Computed values

formula, space group, system, theory, remark, lower of the HSE06 electron and hole injection barriers from InP [eV], HSE06 valence band offset (hole barrier) from InP at the most stable surface [eV], E_CBM − E_CBM(InP) for the most stable facet in HSE06 [eV]
BiCdClS2, Pnma, (101) face, "band alignment (HSE06, as a correction to r²SCAN+rVV10)", -, 0.11, 1.29, 0.11
wurtz-stannite CdCu2S4Si, -, (010) face, "band alignment (HSE06, as a correction to r²SCAN+rVV10)", -, 0.32, 0.32, 0.65
wurtz-stannite CdGeLi2O4, -, (010) face, "band alignment (HSE06, as a correction to r²SCAN+rVV10)", -, 1.00, 1.77, 1.00
CsGdTe3Zn, Cmcm, (010) face, "band alignment (HSE06, as a correction to r²SCAN+rVV10)", -, -2.44, -2.44, 3.06
FNbO4Zr, P222_1, (100) face, "band alignment (HSE06, as a correction to r²SCAN+rVV10)", -, -0.35, 3.62, -0.35
Cd2CuGaTe4, I-42m, (110) face, "band alignment (HSE06, as a correction to r²SCAN+rVV10)", -, -0.15, -0.15, 0.06
CoH6Nd, R-3m, (01-12) face, "band alignment (HSE06, as a correction to r²SCAN+rVV10)", 4f levels left out, 0.31, 0.97, 0.31
IrO4Ta, I4_1md, (100) face, "band alignment (HSE06, as a correction to r²SCAN+rVV10)", -, 0.09, 1.00, 0.09